First-principles data

PW91 run on WSSe (P-6m2) finished: harmonic average of the effective mass of holes over crystal directions = 0.707 m_e
r²SCAN run on SnSi3Ge4 (P-4m2, tetragonal), under uniaxial strain of -1.6% in the [001] direction finished: harmonic average of the effective mass of holes over crystal directions = 0.132 m_e, E(ε) − E(0) = 1.905 meV atom⁻¹, uniaxial stress (+ tensile, − compressive) = -1.639 GPa